{"formula": "(001)-oriented tetragonal titanium platinum gallium antimonide Ti2Pt2GaSb surface", "sg": "I-42d", "case": "outermost layer 2 Pt, subsurface Ti2GaSb, from the bulk band edges", "xc": "DFT-r2SCAN", "ionization potential [eV]": 5.03}
{"formula": "mazorite (tribarium phosphate)", "case": "(01-15) surface, outermost layer 3 O, subsurface O, from the bulk band edges", "xc": "DFT-HSE06", "ionization potential [eV]": 7.21}
{"formula": "BiScO3", "sg": "C2/m", "case": "(100) surface, ending in O over Bi, from the bulk band edges", "xc": "DFT-HSE06", "ionization potential [eV]": 5.55}
{"formula": "goethite (FeO(OH))", "sg": "Pnma", "case": "(100) surface, ending in O over H, from the bulk band edges", "xc": "DFT-HSE06", "ionization potential [eV]": 7.52}
{"formula": "(001)-oriented monoclinic rubidium diuranate surface", "sg": "P21/c", "case": "outermost layer half a plane of O, subsurface O and O, from the bulk band edges", "xc": "DFT-r2SCAN", "ionization potential [eV]": 5.15}
{"formula": "BaCo2(PO4)2", "sg": "R-3", "case": "(0001) surface, ending in Co over 3 O, from the bulk band edges", "xc": "r2SCAN+U", "ionization potential [eV]": 6.58}
{"formula": "AgHg2InS4", "sg": "I-42m", "case": "(110) surface, ending in AgInS2 over Hg2S2, from the bulk band edges", "xc": "r2SCAN+rVV10", "ionization potential [eV]": 5.66}
{"formula": "(021)-oriented triclinic AlPSe3S surface", "sg": "P1", "case": "outermost layer 2 Se, subsurface AlP, from the bulk band edges", "xc": "DFT-HSE06", "ionization potential [eV]": 6.85}
{"formula": "(110)-oriented cubic MnBa2TeO6 surface", "sg": "Fm-3m", "case": "outermost layer 2 O, subsurface Ba2MnTeO2, from the bulk band edges", "xc": "r2SCAN+U", "ionization potential [eV]": 5.28}
{"formula": "SrGe4O9", "sg": "P321", "case": "(10-10) surface, ending in GeO (out of GeO2) over O (out of GeO2) and O, from the bulk band edges", "xc": "DFT-HSE06", "ionization potential [eV]": 9.16}
{"formula": "Al4Cr2O9", "sg": "P-3c1", "case": "(10-10) surface, ending in O over Al2O2, from the bulk band edges", "xc": "r2SCAN+U", "ionization potential [eV]": 7.27}
{"formula": "YAB (yttrium aluminum borate)", "sg": "R32", "case": "(01-12) surface, outermost layer O, subsurface YBO (out of YAlB2O2) and O, from the bulk band edges", "xc": "DFT-r2SCAN", "ionization potential [eV]": 7.44}
{"formula": "(01-12)-oriented rhombohedral cesium sodium aluminum fluoride Cs2NaAl3F12 surface", "sg": "R-3m", "case": "outermost layer Cs, subsurface 2 F, from the bulk band edges", "xc": "DFT-HSE06", "ionization potential [eV]": 9.16}
{"formula": "(001)-oriented monoclinic trivanadium heptoxide surface", "sg": "C2/c", "case": "outermost layer O, subsurface O and V2O2, from the bulk band edges", "xc": "r2SCAN+U", "ionization potential [eV]": 6.44}
{"formula": "Li6O(PO4)Br", "sg": "F-43m", "case": "(110) surface, ending in 2 Li over O, from the bulk band edges", "xc": "DFT-HSE06", "ionization potential [eV]": 6.89}
{"formula": "(010)-oriented perovskite strontium hafnium sulfide surface", "sg": "Pnma", "case": "outermost layer SrS, subsurface S, from the bulk band edges", "xc": "DFT-HSE06", "ionization potential [eV]": 4.79}
{"formula": "Ba2TeSe5", "sg": "Cm", "case": "(001) surface, ending in BaSe2 over Te, from the bulk band edges", "xc": "r2SCAN+rVV10", "ionization potential [eV]": 4.50}
{"formula": "(01-1)-oriented triclinic Cu3Ag3P2S8 surface", "sg": "P1", "case": "outermost layer Ag, subsurface S, from the bulk band edges", "xc": "DFT-r2SCAN", "ionization potential [eV]": 5.29}
{"formula": "stannite Cu2HgSiTe4", "sg": "I-42m", "case": "(101) surface, ending in half a plane of Hg over Te, from the bulk band edges", "xc": "DFT-HSE06", "ionization potential [eV]": 4.86}
{"formula": "(0001)-oriented rhombohedral manganese platinum fluoride MnPtF6 surface", "sg": "R-3", "case": "outermost layer half a plane of Mn, subsurface 3 F, from the bulk band edges", "xc": "DFT-HSE06", "ionization potential [eV]": 9.45}
{"formula": "trigonal CaMg2Bi2 intermetallic", "sg": "P-3m1", "case": "(10-11) surface, outermost layer Mg, subsurface Bi, from the bulk band edges", "xc": "r2SCAN+rVV10", "ionization potential [eV]": 3.74}
{"formula": "(001)-oriented monoclinic ZnSr2TeO6 surface", "sg": "C2/m", "case": "outermost layer half a plane of Zn, subsurface O, from the bulk band edges", "xc": "DFT-HSE06", "ionization potential [eV]": 6.06}
{"formula": "(010)-oriented orthorhombic rubidium chromate surface", "sg": "Pnma", "case": "outermost layer O, subsurface Rb2CrO2, from the bulk band edges", "xc": "DFT-r2SCAN", "ionization potential [eV]": 6.64}
{"formula": "(10-1)-oriented monoclinic Bi2Sr6PN surface", "sg": "P21/c", "case": "outermost layer Sr, subsurface Sr and Sr, from the bulk band edges", "xc": "DFT-HSE06", "ionization potential [eV]": 2.40}